Relaxed structures from a DFT study of the etch step *OH + *OH → *O + H2O(g) (H2O forming from OH and a neighbouring OH; once the site has reacted with 2 HBr) on bare monoclinic WO3(001)

They can include metastable forms and reference structures, such as a clean host or a free molecule. Learned potentials proposed many of the starting structures, and made any amorphous part.

A slab (Br2O95W32), relaxed in r2SCAN+rVV10 with the first 64 atoms held:
129
Lattice="10.4162 0 0 -0.0416 10.4161 0 0 0 30" pbc="T T F"
O 4.424 1.112 6
O 9.318 1.441 6.007
O 9.612 6.32 6
O 4.089 6.649 6.007
W 4.149 1.048 7.661
W 9.277 1.123 7.662
O 8.126 4.812 7.746
O 2.88 4.854 7.699
W 4.048 6.331 7.662
W 9.336 6.256 7.661
O 2.897 10.02 7.746
O 8.067 10.062 7.699
O 2.665 2.281 7.782
O 5.561 5.127 7.781
O 7.852 7.489 7.782
O 0.332 10.335 7.781
O 7.856 2.3 8.171
O 0.109 2.528 8.24
O 5.28 2.561 8.194
O 0.368 5.108 8.168
O 2.628 7.508 8.171
O 5.297 7.737 8.24
O 0.051 7.769 8.194
O 5.555 10.316 8.168
W 1.564 3.659 8.407
W 6.673 3.763 8.408
W 6.751 8.867 8.407
W 1.444 8.971 8.408
O 9.296 0.739 9.964
O 3.805 1.02 9.976
O 4.067 5.947 9.964
O 8.992 6.228 9.976
O 1.916 3.687 10.095
O 6.723 4.072 10.104
O 7.103 8.895 10.095
O 1.494 9.28 10.104
W 4.215 0.994 11.665
W 9.344 1.102 11.664
O 0.459 2.131 11.727
O 5.624 2.179 11.666
O 8.207 2.538 11.728
O 0.05 4.708 11.725
W 9.402 6.202 11.665
W 4.115 6.31 11.664
O 5.646 7.339 11.727
O 0.395 7.387 11.666
O 2.979 7.746 11.728
O 5.237 9.916 11.725
O 3.039 2.491 12.233
O 5.211 4.751 12.222
O 2.626 5.152 12.223
O 8.226 7.699 12.233
O -0.018 9.959 12.222
O 7.813 10.36 12.223
W 1.601 3.622 12.293
W 6.707 3.693 12.293
O 7.883 5.107 12.284
W 6.788 8.83 12.293
W 1.478 8.902 12.293
O 2.654 10.315 12.284
O 4.554 1.029 13.857
O 9.432 1.367 13.868
O 9.741 6.237 13.857
O 4.203 6.575 13.868
O 6.727 3.242 13.973
O 1.205 3.595 13.985
O 1.499 8.467 13.986
O 6.394 8.802 13.986
W 4.147 0.98 15.549
O 3.077 4.712 15.54
W 4.249 6.125 15.545
W 9.327 6.17 15.547
W 9.467 0.937 15.58
O 2.72 2.125 15.608
O 8.325 4.655 15.563
O 5.754 5.092 15.577
O 7.909 7.332 15.612
O 3.094 9.869 15.596
O 8.261 9.933 15.594
O 0.519 10.304 15.641
O 7.958 2.101 16.119
O 5.283 2.499 16.137
O 0.5 5.144 16.105
O 2.713 7.285 16.08
O 0.057 7.715 16.128
O 5.297 7.664 16.138
W 1.579 8.706 16.13
O 5.68 10.341 16.104
O 0.138 2.47 16.163
W 6.804 3.515 16.165
W 1.553 3.634 16.17
W 6.723 8.828 16.164
O 3.848 0.901 17.727
O 4.232 5.785 17.705
O 9.023 6.071 17.711
O 9.458 0.677 17.781
O 6.859 3.983 17.838
O 1.992 3.617 17.852
O 7.071 8.748 17.858
O 1.687 9.068 17.869
W 4.224 1.044 19.408
W 4.155 6.157 19.396
W 9.382 6.196 19.397
W 9.328 1.064 19.514
O 7.881 2.163 19.487
O 0.181 2.451 19.524
O 5.301 2.494 19.511
O 2.701 7.275 19.543
O 0.078 7.652 19.488
O 0.431 5.073 19.675
O 5.292 7.602 19.659
O 5.57 10.278 19.719
W 1.587 8.878 19.913
O 8.205 9.933 19.911
O 0.448 10.236 19.878
O 7.962 7.26 20.047
O 3.071 9.9 20.044
O 2.787 2.053 20.092
W 6.809 3.672 20.141
O 8.331 4.738 20.124
O 3.081 4.774 20.11
O 5.614 5.102 20.082
W 1.591 3.574 20.158
W 6.792 8.774 20.158
O 6.721 3.243 21.768
O 1.278 3.57 21.81
O 6.576 8.815 21.83
Br 9.451 1.182 22.081
Br 1.378 8.351 22.254

A slab (Br2O95W32, net moment 1.8 μB), relaxed in r2SCAN+rVV10 with the first 64 atoms held:
129
Lattice="10.4162 0 0 -0.0416 10.4161 0 0 0 30" pbc="T T F"
O 4.424 1.112 6
O 9.318 1.441 6.007
O 9.612 6.32 6
O 4.089 6.649 6.007
W 4.149 1.048 7.661
W 9.277 1.123 7.662
O 8.126 4.812 7.746
O 2.88 4.854 7.699
W 4.048 6.331 7.662
W 9.336 6.256 7.661
O 2.897 10.02 7.746
O 8.067 10.062 7.699
O 2.665 2.281 7.782
O 5.561 5.127 7.781
O 7.852 7.489 7.782
O 0.332 10.335 7.781
O 7.856 2.3 8.171
O 0.109 2.528 8.24
O 5.28 2.561 8.194
O 0.368 5.108 8.168
O 2.628 7.508 8.171
O 5.297 7.737 8.24
O 0.051 7.769 8.194
O 5.555 10.316 8.168
W 1.564 3.659 8.407
W 6.673 3.763 8.408
W 6.751 8.867 8.407
W 1.444 8.971 8.408
O 9.296 0.739 9.964
O 3.805 1.02 9.976
O 4.067 5.947 9.964
O 8.992 6.228 9.976
O 1.916 3.687 10.095
O 6.723 4.072 10.104
O 7.103 8.895 10.095
O 1.494 9.28 10.104
W 4.215 0.994 11.665
W 9.344 1.102 11.664
O 0.459 2.131 11.727
O 5.624 2.179 11.666
O 8.207 2.538 11.728
O 0.05 4.708 11.725
W 9.402 6.202 11.665
W 4.115 6.31 11.664
O 5.646 7.339 11.727
O 0.395 7.387 11.666
O 2.979 7.746 11.728
O 5.237 9.916 11.725
O 3.039 2.491 12.233
O 5.211 4.751 12.222
O 2.626 5.152 12.223
O 8.226 7.699 12.233
O -0.018 9.959 12.222
O 7.813 10.36 12.223
W 1.601 3.622 12.293
W 6.707 3.693 12.293
O 7.883 5.107 12.284
W 6.788 8.83 12.293
W 1.478 8.902 12.293
O 2.654 10.315 12.284
O 4.554 1.029 13.857
O 9.432 1.367 13.868
O 9.741 6.237 13.857
O 4.203 6.575 13.868
O 6.741 3.26 13.976
O 1.229 3.589 13.989
O 1.512 8.451 14.003
O 6.412 8.791 13.987
W 4.258 1.024 15.572
W 9.417 1.019 15.572
O 3.065 4.738 15.635
O 8.317 4.68 15.638
O 5.717 5.077 15.636
W 4.241 6.196 15.567
W 9.409 6.183 15.567
O 8.246 9.945 15.611
O 2.744 2.123 15.663
O 7.933 7.33 15.671
O 3.074 9.894 15.655
O 0.483 10.28 15.663
W 1.596 8.782 15.97
O 7.951 2.102 16.122
O 5.311 2.493 16.124
O 0.476 5.093 16.119
O 2.715 7.319 16.092
O 0.093 7.703 16.115
O 5.662 10.302 16.101
O 0.143 2.438 16.157
W 1.618 3.596 16.206
W 6.83 3.605 16.195
O 5.331 7.647 16.165
W 6.807 8.811 16.208
O 9.47 0.588 17.774
O 3.868 0.906 17.791
O 4.23 5.848 17.774
O 9.061 6.164 17.777
O 1.931 3.545 17.918
O 6.857 3.935 17.899
O 7.12 8.816 17.917
O 1.65 9.1 17.895
W 9.404 0.921 19.464
W 4.189 0.995 19.484
W 4.233 6.115 19.474
W 9.355 6.164 19.472
O 8.021 2.148 19.615
O 5.363 2.413 19.636
O 0.398 4.99 19.656
O 0.193 7.594 19.739
O 5.383 7.575 19.723
W 1.611 8.834 19.665
O 0.188 2.326 19.785
O 2.798 7.368 19.771
O 5.569 10.242 19.803
O 3.038 4.801 20.086
O 8.289 4.782 20.135
O 5.607 5.032 20.12
O 8.043 7.36 20.11
O 3.025 9.956 20.141
O 0.405 10.2 20.083
O 2.829 2.117 20.166
W 1.582 3.577 20.209
W 6.827 3.555 20.195
O 8.233 10.042 20.189
W 6.773 8.786 20.264
O 6.807 3.225 21.85
O 1.322 3.714 21.896
O 6.525 8.762 21.932
Br 1.313 6.183 22.617
Br 1.46 8.5 22.577

A slab (Br2O95W32), relaxed in r2SCAN+rVV10 with the first 64 atoms held:
129
Lattice="10.4162 0 0 -0.0416 10.4161 0 0 0 30" pbc="T T F"
O 4.424 1.112 6
O 9.318 1.441 6.007
O 9.612 6.32 6
O 4.089 6.649 6.007
W 4.149 1.048 7.661
W 9.277 1.123 7.662
O 8.126 4.812 7.746
O 2.88 4.854 7.699
W 4.048 6.331 7.662
W 9.336 6.256 7.661
O 2.897 10.02 7.746
O 8.067 10.062 7.699
O 2.665 2.281 7.782
O 5.561 5.127 7.781
O 7.852 7.489 7.782
O 0.332 10.335 7.781
O 7.856 2.3 8.171
O 0.109 2.528 8.24
O 5.28 2.561 8.194
O 0.368 5.108 8.168
O 2.628 7.508 8.171
O 5.297 7.737 8.24
O 0.051 7.769 8.194
O 5.555 10.316 8.168
W 1.564 3.659 8.407
W 6.673 3.763 8.408
W 6.751 8.867 8.407
W 1.444 8.971 8.408
O 9.296 0.739 9.964
O 3.805 1.02 9.976
O 4.067 5.947 9.964
O 8.992 6.228 9.976
O 1.916 3.687 10.095
O 6.723 4.072 10.104
O 7.103 8.895 10.095
O 1.494 9.28 10.104
W 4.215 0.994 11.665
W 9.344 1.102 11.664
O 0.459 2.131 11.727
O 5.624 2.179 11.666
O 8.207 2.538 11.728
O 0.05 4.708 11.725
W 9.402 6.202 11.665
W 4.115 6.31 11.664
O 5.646 7.339 11.727
O 0.395 7.387 11.666
O 2.979 7.746 11.728
O 5.237 9.916 11.725
O 3.039 2.491 12.233
O 5.211 4.751 12.222
O 2.626 5.152 12.223
O 8.226 7.699 12.233
O -0.018 9.959 12.222
O 7.813 10.36 12.223
W 1.601 3.622 12.293
W 6.707 3.693 12.293
O 7.883 5.107 12.284
W 6.788 8.83 12.293
W 1.478 8.902 12.293
O 2.654 10.315 12.284
O 4.554 1.029 13.857
O 9.432 1.367 13.868
O 9.741 6.237 13.857
O 4.203 6.575 13.868
O 6.742 3.236 13.97
O 1.206 3.584 13.986
O 1.523 8.454 13.983
O 6.387 8.795 13.984
W 9.481 0.909 15.547
O 3.076 4.72 15.545
W 4.269 6.11 15.544
W 9.328 6.179 15.543
O 8.278 9.907 15.549
W 4.166 0.985 15.579
O 2.74 2.133 15.649
O 8.337 4.643 15.56
O 5.766 5.08 15.585
O 7.896 7.319 15.587
O 3.105 9.872 15.629
O 0.538 10.294 15.591
O 7.979 2.06 16.116
O 5.315 2.499 16.129
O 0.488 5.136 16.082
O 2.734 7.285 16.123
O 0.061 7.709 16.088
W 1.596 8.698 16.121
O 5.704 10.331 16.099
O 0.143 2.442 16.174
W 6.85 3.495 16.166
W 1.541 3.631 16.168
O 5.312 7.651 16.171
W 6.736 8.819 16.163
O 9.489 0.539 17.717
O 4.279 5.712 17.714
O 9.008 6.116 17.701
O 3.946 0.922 17.786
O 6.959 3.921 17.846
O 7.165 8.768 17.846
O 1.921 3.686 17.858
O 1.596 9.076 17.857
W 9.504 0.866 19.413
W 4.308 6.042 19.41
W 9.324 6.255 19.398
W 4.237 1.129 19.531
O 5.403 2.518 19.507
O 2.713 7.258 19.52
O 0.065 7.667 19.523
O 0.129 2.399 19.614
O 5.281 7.595 19.63
O 5.671 10.26 19.562
O 8.013 2.043 19.663
O 0.407 5.103 19.704
O 2.73 2.176 19.865
W 1.715 8.737 19.883
O 3.074 9.874 19.88
O 5.705 5.044 20.008
O 7.926 7.273 20.029
O 0.465 10.241 19.99
W 1.545 3.647 20.149
O 8.372 4.733 20.121
O 3.075 4.826 20.147
W 6.736 8.861 20.125
O 8.3 9.95 20.094
W 6.964 3.523 20.154
O 6.81 3.252 21.81
O 1.302 3.547 21.814
O 6.44 8.848 21.784
Br 4.381 0.952 22.088
Br 1.601 8.365 22.26
